DFT results

| Crystal | Case | Method | Remark | Result |
|---|---|---|---|---|
| F-43m ZnSe with [N_Se] = 1.4×10²¹ cm⁻³ (6.25% of Se sites) | neutral dopants in a periodic supercell, undoped r2SCAN lattice parameters, without SOC | TASK on r2SCAN geometries | not checked against measurements | impurity potential seen by holes 0.21 eV from EV at a crystal momentum transfer of 0.78 Å⁻¹ (rms matrix element × V_cell) 2 eV Å³ |
| crystalline InAlP2 (P-4m2) with 6.8×10²⁰ cm⁻³ of Be impurities at 6.25% Al-site occupancy | chemically ordered alloy, periodic neutral impurities, r2SCAN lattice of the undoped host, spin-orbit coupling neglected | r2SCAN | not checked against measurements | impurity potential seen by holes 0.19 eV from EV at a crystal momentum transfer of 0.55 Å⁻¹ (rms matrix element × V_cell) 24 eV Å³ |
| F-43m ZnSe with [Na_Zn] = 1.4×10²¹ cm⁻³ (6.25% of Zn sites) | neutral dopants in a periodic supercell, undoped r2SCAN lattice parameters, without SOC | r2SCAN | not checked against measurements | impurity potential seen by holes 0.21 eV from EV at a crystal momentum transfer of 0.78 Å⁻¹ (rms matrix element × V_cell) 52 eV Å³ |
| InSb (F-43m) with C replacing 6.25% of the Sb atoms (9.0×10²⁰ cm⁻³) | neutral dopants in a periodic supercell, lattice constants fixed at the undoped r2SCAN+rVV10 values, without SOC | r2SCAN | not checked against measurements; the doped cell's gap is inverted | impurity potential seen by holes 0.27 eV from EV at a crystal momentum transfer of 0.68 Å⁻¹ (rms matrix element × V_cell) 90 eV Å³ |
| crystalline Si3Ge (P-4m2) with 3.8×10²⁰ cm⁻³ of B impurities at 1.04% Si-site occupancy | ordered alloy, periodic charge-neutral dopants, site bordering 4 Si, lattice of the undoped alloy from r2SCAN, site point group -42m, no spin-orbit coupling | LAK on r2SCAN geometries | not checked against measurements; another form is close in energy, and other methods may prefer it | impurity potential seen by holes 0.25 eV from EV at a crystal momentum transfer of 0.49 Å⁻¹ (rms matrix element × V_cell) 15 eV Å³ |
| GaAlAs2 (P-4m2) with C on 1.56% of the As sites (3.4×10²⁰ cm⁻³) | ordered alloy, periodic array of neutral dopants, at the undoped r2SCAN lattice, no spin-orbit coupling | r2SCAN | not checked against measurements | impurity potential seen by holes 0.17 eV from EV at a crystal momentum transfer of 0.48 Å⁻¹ (rms matrix element × V_cell) 9 eV Å³ |
| F-43m AlP with [C_P] = 1.5×10²¹ cm⁻³ (6.25% of P sites) | neutral dopants in a periodic supercell, undoped r2SCAN lattice parameters, without SOC | HSE06 on r2SCAN geometries | not checked against measurements | impurity potential seen by holes 0.16 eV from EV at a crystal momentum transfer of 0.81 Å⁻¹ (rms matrix element × V_cell) 30 eV Å³ |
| heavily As-doped γ-InSe (R3m), [As] = 5.3×10²⁰ cm⁻³ (3.12% of Se sites) | 3D bulk layered phase, charge-neutral ordered dopants, site bonded to 3 In, lower half of its layer along z, undoped r2SCAN+rVV10 cell, 3m dopant site, no spin-orbit | LAK on r2SCAN+rVV10 geometries | not checked against measurements; another form is close in energy, and other methods may prefer it | impurity potential seen by holes 0.36 eV from EV at a crystal momentum transfer of 0.52 Å⁻¹ (rms matrix element × V_cell) 240 eV Å³ |
| 4H-SiC (P63mc) with Mg on 2.78% of the C sites (1.3×10²¹ cm⁻³) | periodic array of neutral dopants, site beside 4 Si (quasi-cubic), at the undoped r2SCAN lattice, site symmetry 1, no spin-orbit coupling | HSE06 on r2SCAN geometries | not checked against measurements; another form is close in energy, and other methods may prefer it | impurity potential seen by holes 0.27 eV from EV at a crystal momentum transfer of 0.79 Å⁻¹ (rms matrix element × V_cell) 89 eV Å³ |
| InAlP2:Zn (P-4m2, 12.5% of Al sites, [Zn] = 1.4×10²¹ cm⁻³) | chemically ordered alloy, periodic neutral impurities, r2SCAN lattice of the undoped host, spin-orbit coupling neglected | LAK on r2SCAN geometries | not checked against measurements | impurity potential seen by holes 0.21 eV from EV at a crystal momentum transfer of 0.78 Å⁻¹ (rms matrix element × V_cell) 57 eV Å³ |
| F-43m GaSb with [Mg_Ga] = 1.1×10²¹ cm⁻³ (6.25% of Ga sites) | neutral dopants in a periodic supercell, lattice constants fixed at the undoped r2SCAN+rVV10 values, without SOC | r2SCAN | not checked against measurements | impurity potential seen by holes 0.32 eV from EV at a crystal momentum transfer of 0.73 Å⁻¹ (rms matrix element × V_cell) 63 eV Å³ |